Relaxed structures from a DFT study of these cases:
- interstitial N in NbAl3 (I4/mmm)
- a neutral Al vacancy in NbAl3 (I4/mmm); the lowest of the inequivalent Al sites
- N trapped at a vacancy of Al in NbAl3 (I4/mmm); the lowest of the inequivalent Al sites
- a neutral Nb vacancy in NbAl3 (I4/mmm)
- N trapped at a vacancy of Nb in NbAl3 (I4/mmm)
- N migration by the interstitial mechanism in NbAl3 (I4/mmm)

They can include metastable forms, forms that only their symmetry keeps from distorting, and reference structures, such as a clean host or a free molecule. Many lattices were held, and may come from another functional. Learned potentials proposed many of the starting structures, and made any amorphous part.

A supercell (81 Al, 1 N and 27 Nb atoms), relaxed in r2SCAN:
109
Lattice="0 -11.5035 0 -11.5035 0 0 5.7518 -5.7518 -12.8684" pbc="T T T"
Al -3.83 -15.334 -12.858
Al -0.004 -15.334 -12.859
Nb -5.752 -13.421 -12.865
Nb 1.917 -13.42 -12.865
Al -3.83 -11.507 -12.86
Al -0.004 -11.508 -12.858
Nb -1.917 -9.586 -12.865
Nb -1.917 -5.752 -12.865
Nb -5.733 -17.236 -12.847
Nb 1.899 -17.237 -12.847
Al 3.835 -15.335 -12.834
Al 3.835 -11.507 -12.833
Nb -5.734 -9.604 -12.847
Nb 1.898 -9.605 -12.847
Al -3.831 -7.669 -12.834
Al -0.003 -7.669 -12.833
Al -5.752 -15.335 -10.719
Al -1.917 -15.339 -10.725
Al 1.917 -15.336 -10.719
Al -3.836 -13.42 -10.725
Al 0.002 -13.421 -10.725
Al 3.835 -13.421 -10.715
Al -5.752 -11.505 -10.719
Al -1.917 -11.502 -10.725
Al 1.918 -11.506 -10.719
Al -3.833 -9.586 -10.719
Al -0.002 -9.586 -10.719
Al 3.835 -9.578 -10.73
Al -5.76 -7.669 -10.729
Al -1.917 -7.669 -10.715
Al 1.925 -7.669 -10.729
Al -3.832 -5.752 -10.719
Al -0.001 -5.751 -10.719
Al 3.834 -5.76 -10.729
Al -5.751 -13.421 -8.581
Al -1.917 -13.421 -8.589
Al 1.917 -13.421 -8.58
Nb -7.669 -11.505 -8.571
Nb -3.84 -11.497 -8.592
Nb 0.006 -11.498 -8.592
Al -5.754 -9.583 -8.587
Al -1.917 -9.587 -8.581
Al 1.921 -9.583 -8.587
Nb -3.833 -7.669 -8.571
Nb -0.001 -7.669 -8.571
Nb 3.835 -7.669 -8.578
Al -5.755 -5.755 -8.588
Al -1.917 -5.751 -8.581
Al 1.92 -5.754 -8.587
Nb -7.669 -3.833 -8.571
Nb -3.84 -3.841 -8.592
Nb 0.006 -3.84 -8.592
Al -3.835 -13.421 -6.462
Al 0.001 -13.421 -6.462
Al -1.917 -11.503 -6.462
Al -1.917 -3.835 -6.462
Al -7.669 -13.421 -6.43
Al -5.757 -11.501 -6.441
Al 1.922 -11.502 -6.441
Al -7.669 -9.585 -6.435
Al -3.837 -9.58 -6.442
Al 0.002 -9.581 -6.441
Al -5.753 -7.669 -6.435
Al -1.917 -7.669 -6.43
Al 1.918 -7.669 -6.435
Al -7.669 -5.753 -6.435
Al -3.836 -5.757 -6.441
Al 0.002 -5.758 -6.441
Al -5.756 -3.837 -6.441
Al 1.923 -3.837 -6.441
Nb -1.917 -13.421 -4.423
Al -7.669 -11.505 -4.283
Al -3.846 -11.492 -4.343
Al 0.012 -11.492 -4.34
Nb -9.583 -9.583 -4.29
Nb -5.755 -9.583 -4.29
Nb -1.917 -9.595 -4.279
Al -7.669 -7.669 -4.287
Al -3.833 -7.669 -4.282
Al -0.001 -7.669 -4.283
Nb -9.583 -5.755 -4.29
Nb -5.754 -5.754 -4.29
Nb -1.917 -5.743 -4.279
Al -7.669 -3.833 -4.283
Al -3.846 -3.846 -4.34
Al 0.012 -3.846 -4.342
Nb -5.743 -1.917 -4.279
Nb 1.909 -1.917 -4.279
N -1.917 -1.917 -2.239
Al -9.587 -11.493 -2.143
Al -5.749 -11.494 -2.144
Al -1.917 -11.462 -2.103
Al -7.668 -9.585 -2.142
Al -3.844 -9.588 -2.143
Al 0.01 -9.588 -2.143
Al -9.584 -7.669 -2.142
Al -5.753 -7.669 -2.142
Al -1.917 -7.669 -2.125
Al -7.669 -5.753 -2.142
Al -3.844 -5.75 -2.143
Al 0.009 -5.749 -2.143
Al -1.918 -3.876 -2.104
Al -9.588 -3.844 -2.143
Al -5.75 -3.844 -2.143
Al -7.669 -1.917 -2.126
Al -3.876 -1.919 -2.104
Al 0.042 -1.916 -2.103
Al -1.917 -1.917 -0.134
Nb -7.669 -7.669 0.001

A supercell (80 Al, 1 N and 27 Nb atoms), relaxed in r2SCAN:
108
Lattice="0 -11.5035 0 -11.5035 0 0 5.7518 -5.7518 -12.8684" pbc="T T T"
N 3.834 -17.242 -12.867
Al 3.834 -9.541 -10.81
Al -5.707 -7.693 -10.753
Al 1.872 -7.693 -10.753
Al 3.834 -5.822 -10.758
Al -5.718 -15.329 -10.717
Al -1.918 -15.319 -10.712
Al 1.884 -15.33 -10.717
Al -3.832 -13.406 -10.717
Al -0.003 -13.406 -10.717
Al 3.834 -13.41 -10.727
Al -5.758 -11.494 -10.729
Al -1.918 -11.507 -10.714
Al 1.923 -11.494 -10.729
Al -3.824 -9.604 -10.724
Al -0.011 -9.604 -10.724
Al -1.917 -7.688 -10.716
Al -3.798 -5.754 -10.708
Al -0.037 -5.754 -10.708
Al -5.754 -13.422 -8.58
Al -1.917 -13.419 -8.559
Al 1.919 -13.422 -8.58
Nb -3.833 -11.507 -8.566
Nb -0.001 -11.507 -8.566
Nb 3.834 -11.504 -8.584
Al -5.755 -9.585 -8.605
Al -1.917 -9.594 -8.568
Al 1.92 -9.585 -8.605
Nb -3.827 -7.675 -8.572
Nb -0.008 -7.675 -8.572
Nb 3.834 -7.658 -8.629
Al -5.735 -5.759 -8.588
Al -1.918 -5.752 -8.563
Al 1.9 -5.759 -8.588
Nb 3.834 -3.853 -8.62
Nb -3.831 -3.831 -8.572
Nb -0.004 -3.831 -8.572
Al -7.669 -9.586 -6.452
Al -7.669 -5.756 -6.452
Al -7.669 -13.425 -6.445
Al -3.838 -13.423 -6.423
Al 0.003 -13.423 -6.423
Al -5.754 -11.504 -6.441
Al -1.917 -11.508 -6.415
Al 1.919 -11.504 -6.44
Al -3.835 -9.591 -6.428
Al 0 -9.591 -6.428
Al -5.749 -7.671 -6.444
Al -1.918 -7.673 -6.423
Al 1.914 -7.672 -6.444
Al -3.833 -5.752 -6.427
Al -0.002 -5.752 -6.427
Al -5.751 -3.839 -6.439
Al -1.917 -3.834 -6.415
Al 1.916 -3.839 -6.439
Al -7.669 -11.504 -4.304
Al -3.852 -11.511 -4.28
Al 0.017 -11.511 -4.28
Nb -5.755 -9.583 -4.295
Nb 1.92 -9.583 -4.295
Al -7.669 -7.667 -4.308
Al -3.832 -7.67 -4.287
Al -0.002 -7.671 -4.287
Nb -5.753 -5.755 -4.301
Nb -1.917 -5.752 -4.284
Nb 1.918 -5.755 -4.302
Al -7.669 -3.842 -4.299
Al -3.832 -3.833 -4.262
Al -0.003 -3.833 -4.262
Nb -9.579 -1.924 -4.296
Nb -5.759 -1.924 -4.296
Nb -1.917 -9.605 -4.248
Nb -1.918 -1.906 -4.239
Al -9.55 -11.506 -2.159
Al -5.788 -11.505 -2.159
Al -7.669 -9.567 -2.155
Al -3.868 -9.578 -2.15
Al 0.033 -9.578 -2.151
Al -9.584 -7.654 -2.15
Al -5.755 -7.654 -2.15
Al -7.669 -5.755 -2.153
Al -7.669 -1.936 -2.151
Al -1.917 -11.574 -2.109
Al -1.917 -7.658 -2.14
Al -3.828 -5.742 -2.138
Al -0.006 -5.742 -2.138
Al -9.576 -3.852 -2.144
Al -5.763 -3.852 -2.144
Al -1.917 -3.789 -2.057
Al -3.88 -1.941 -2.115
Al 0.045 -1.941 -2.114
Nb -11.405 -11.478 0.001
Nb -3.933 -11.476 0
Al -9.547 -9.546 0.001
Al -5.792 -9.546 0.001
Al -1.917 -9.508 0.001
Nb -11.493 -7.665 0.001
Nb -3.844 -7.665 0.001
Nb -7.669 -7.649 0.001
Al -9.586 -5.745 0
Al -5.752 -5.745 0.001
Al -1.917 -5.712 0
Nb -11.461 -3.867 0.001
Nb -3.877 -3.867 0.001
Nb -7.669 -3.846 0.001
Al -9.579 -1.956 0.001
Al -5.759 -1.956 0.001
Nb -7.67 -0.006 0.001

A supercell (81 Al, 1 N and 26 Nb atoms), relaxed in r2SCAN:
108
Lattice="0 -11.5035 0 -11.5035 0 0 5.7518 -5.7518 -12.8684" pbc="T T T"
Al 0 -15.331 -12.862
Al -3.827 -11.504 -12.862
Al 3.828 -11.504 -12.862
Al 0 -7.677 -12.862
N -5.753 -5.755 -11.1
Al -5.752 -15.348 -10.738
Al -1.935 -15.338 -10.737
Al 1.935 -15.338 -10.737
Al -3.834 -13.439 -10.737
Al 0 -13.428 -10.724
Al 3.834 -13.439 -10.737
Al -5.752 -11.504 -10.71
Al -1.923 -11.505 -10.724
Al 1.924 -11.505 -10.724
Al -3.833 -9.57 -10.737
Al 0.001 -9.581 -10.724
Al 3.834 -9.569 -10.737
Al -5.751 -7.662 -10.738
Al -1.934 -7.67 -10.737
Al 1.935 -7.67 -10.737
Al -3.844 -5.753 -10.738
Al 0 -5.752 -10.71
Al 3.842 -5.752 -10.738
Al -5.752 -5.753 -8.737
Nb -3.824 -15.329 -8.572
Nb 3.824 -15.328 -8.572
Al -5.752 -13.427 -8.58
Al -1.916 -13.42 -8.582
Al 1.917 -13.42 -8.583
Nb -7.669 -11.504 -8.575
Nb -3.834 -11.504 -8.575
Nb 0 -11.504 -8.576
Al -5.752 -9.581 -8.58
Al -1.916 -9.588 -8.583
Al 1.916 -9.588 -8.582
Nb -3.824 -7.68 -8.572
Nb 0 -7.67 -8.575
Nb 3.824 -7.681 -8.571
Al -1.923 -5.752 -8.58
Al 1.923 -5.752 -8.579
Nb 0 -3.835 -8.575
Al -7.665 -13.418 -6.437
Al -3.838 -13.418 -6.437
Al 0 -13.419 -6.437
Al -5.751 -11.504 -6.434
Al -1.915 -11.504 -6.437
Al 1.915 -11.504 -6.437
Al -7.665 -9.59 -6.437
Al -3.838 -9.59 -6.437
Al 0 -9.589 -6.437
Al -5.752 -7.663 -6.445
Al -1.914 -7.666 -6.437
Al 1.914 -7.666 -6.437
Al -7.662 -5.753 -6.445
Al -3.841 -5.752 -6.446
Al 0 -5.752 -6.434
Al -5.751 -3.842 -6.445
Al -1.914 -3.84 -6.437
Al 1.915 -3.839 -6.437
Al -7.665 -11.504 -4.287
Al -3.837 -11.504 -4.287
Nb -5.752 -9.586 -4.292
Nb -1.912 -9.592 -4.28
Nb 1.913 -9.592 -4.28
Al -7.67 -7.671 -4.302
Al -3.833 -7.671 -4.302
Al 0 -7.666 -4.287
Nb -5.751 -5.752 -4.291
Nb -1.917 -5.752 -4.292
Nb 1.918 -5.753 -4.292
Al -7.67 -3.834 -4.302
Al -3.833 -3.834 -4.302
Al 0 -3.838 -4.287
Nb -5.751 -1.919 -4.292
Nb -1.912 -1.913 -4.28
Nb 1.913 -1.913 -4.28
Al 0 -11.504 -4.242
Al -9.564 -11.504 -2.161
Al -5.751 -11.504 -2.154
Al -1.939 -11.504 -2.161
Al 0 -9.565 -2.161
Al 0 -5.752 -2.154
Al 0.001 -1.94 -2.161
Al -7.66 -9.577 -2.142
Al -3.843 -9.577 -2.142
Al -9.576 -7.662 -2.142
Al -5.752 -7.667 -2.149
Al -1.927 -7.661 -2.142
Al -7.666 -5.753 -2.149
Al -3.837 -5.752 -2.149
Al -9.576 -3.844 -2.142
Al -5.751 -3.838 -2.149
Al -1.926 -3.844 -2.142
Al -7.66 -1.928 -2.142
Al -3.843 -1.928 -2.142
Al -9.642 -9.643 -0.054
Al -1.861 -9.644 -0.054
Al -9.643 -1.862 -0.054
Al -1.861 -1.861 -0.055
Nb -7.672 -7.673 -0.005
Nb -3.832 -7.672 -0.005
Nb 0 -7.675 -0.003
Al -5.751 -5.753 -0.001
Nb -7.671 -3.833 -0.005
Nb -3.832 -3.833 -0.005
Nb 0 -3.83 -0.003
Nb -7.674 -0.001 -0.003
Nb -3.829 0 -0.003
